DFT results

BEEF-vdW run on BaZn (R-3m, no. 166) finished: DOS within ~0.4 eV of E_F = 1.104 states/eV per atom, relative energy E_rel vs. the CsCl-type polymorph = 40.09 meV/atom